Formula, Symmetry, Functional, Result
ilmenite-type ZnGeO3, R-3, r²SCAN, band gap's slope at 300 K -0.78 meV/K; band gap's zero point shift -522 meV; band gap's shift at 300 K -644 meV; band gap's change from 0 to 300 K -122 meV; mean electronic permittivity 4.00
chalcopyrite CdSiP2, -, r²SCAN, band gap's slope at 300 K (by vibrations at a fixed lattice) -0.28 meV/K; band gap's zero point shift (by vibrations at a fixed lattice) -65 meV; band gap's shift at 300 K (by vibrations at a fixed lattice) -119 meV